Calculated properties

At the r2SCAN+rVV10 level, the etch step (*Si)(*SiH)2Si(NH2) + HF(g) → (*Si)(*SiH)SiF(NH2) + *SiH2 (HF breaking the Si-Si chain bond) on Si(110) with a monolayer of H (one on each outermost Si atom) (supercell cross-section 1.25 nm²) shows a change in outward dipole moment per cell from the initial surface to the transition state of -0.10 e Å, a partial atomic charge (Hirshfeld) of the reacting F in the transition structure of -0.20 e, a partial atomic charge (Hirshfeld) of the reacting H in the transition structure of 0.02 e and an outward dipole moment of the cell with the products adsorbed, relative to the unreacted surface of -0.03 e Å.
At the r2SCAN+rVV10 level, the etch step (*O)SiF3 + HF(g) → *OH + SiF4(g) (HF breaking the last Si-O back bond, with a neighbouring group of the surface as the proton's relay; once the site has reacted with 2 HF) on a-SiO2 with a free-OH surface coverage of 1.4 groups/nm² (four-coordinate Si site, Si-F = 1.56/1.57/1.58 Å and Si-O = 1.59 Å in the initial state, 1.59 Å bond dissociates, 1.45 nm² periodic cell) (remark: one patch of a glass that a learned potential made; one site of one small amorphous model; the saddle covers only a later part of the step; the surface is metastable, as it has a lower form) shows a change in outward dipole moment per cell from the initial surface to the transition state of -0.06 e Å.